Simulation summary

* HfCoZn (Cmcm): r2SCAN elastic stiffness constant C$_{44}$ 77.5 GPa, elastic stiffness constant C$_{55}$ 118 GPa, elastic stiffness constant C$_{66}$ 72.6 GPa
* Na9U3Si4O20F2 (P2/m): r2SCAN+U elastic stiffness constant C$_{44}$ 25.5 GPa, elastic stiffness constant C$_{55}$ 31.0 GPa, elastic stiffness constant C$_{66}$ 38.9 GPa, elastic stiffness constant C$_{15}$ -2.5 GPa, elastic stiffness constant C$_{25}$ 1.4 GPa, elastic stiffness constant C$_{35}$ -0.4 GPa
* In$_{2}$GaSn (P4/mmm): r2SCAN elastic stiffness constant C$_{11}$ 56.8 GPa, elastic stiffness constant C$_{12}$ 44.0 GPa, elastic stiffness constant C$_{13}$ 43.3 GPa, elastic stiffness constant C$_{33}$ 46.1 GPa, elastic stiffness constant C$_{44}$ 0.9 GPa, elastic stiffness constant C$_{66}$ 21.6 GPa
* Mn$_{5}$CrO$_{8}$ (C2/m): r2SCAN+U elastic stiffness constant C$_{11}$ 236 GPa, elastic stiffness constant C$_{12}$ 117 GPa, elastic stiffness constant C$_{13}$ 117 GPa, elastic stiffness constant C$_{22}$ 277 GPa, elastic stiffness constant C$_{23}$ 106 GPa, elastic stiffness constant C$_{33}$ 256 GPa
* V$_{6}$IrGe (Pm$\bar{3}$): r2SCAN elastic stiffness constant C$_{11}$ 399 GPa, elastic stiffness constant C$_{12}$ 136 GPa, elastic stiffness constant C$_{44}$ 95.3 GPa
* Ca$_{2}$PtZn (Amm2): r2SCAN elastic stiffness constant C$_{11}$ 82.2 GPa, elastic stiffness constant C$_{12}$ 35.0 GPa, elastic stiffness constant C$_{13}$ 38.1 GPa, elastic stiffness constant C$_{22}$ 64.6 GPa, elastic stiffness constant C$_{23}$ 35.3 GPa, elastic stiffness constant C$_{33}$ 78.3 GPa
* Na$_{2}$ZrGe$_{2}$O$_{7}$ (P$\bar{1}$): r2SCAN elastic stiffness constant C$_{44}$ 35.1 GPa, elastic stiffness constant C$_{55}$ 35.9 GPa, elastic stiffness constant C$_{66}$ 47.5 GPa, elastic stiffness constant C$_{14}$ -11.0 GPa, elastic stiffness constant C$_{15}$ -1.5 GPa, elastic stiffness constant C$_{16}$ -5.9 GPa
* CoSe$_{5}$ (P2/m): r2SCAN elastic stiffness constant C$_{46}$ 1.6 GPa
* Ba2AgP2 (C2/m): r2SCAN+rVV10 elastic stiffness constant C$_{46}$ 1.7 GPa
* Nb$_{5}$As$_{4}$ (I4/m): r2SCAN elastic stiffness constant C$_{11}$ 183 GPa, elastic stiffness constant C$_{12}$ 111 GPa, elastic stiffness constant C$_{13}$ 64.4 GPa, elastic stiffness constant C$_{33}$ 204 GPa, elastic stiffness constant C$_{44}$ 88.1 GPa, elastic stiffness constant C$_{66}$ 70.5 GPa
* AlMoO4 (Cmmm): r2SCAN+U elastic stiffness constant C$_{44}$ 163 GPa, elastic stiffness constant C$_{55}$ 128 GPa, elastic stiffness constant C$_{66}$ 75.8 GPa
* BaY$_{2}$Si$_{2}$S$_{8}$ (Cc): r2SCAN elastic stiffness constant C$_{44}$ 9.5 GPa, elastic stiffness constant C$_{55}$ 15.4 GPa, elastic stiffness constant C$_{66}$ 12.7 GPa, elastic stiffness constant C$_{15}$ 3.0 GPa, elastic stiffness constant C$_{25}$ 0.3 GPa, elastic stiffness constant C$_{35}$ -3.4 GPa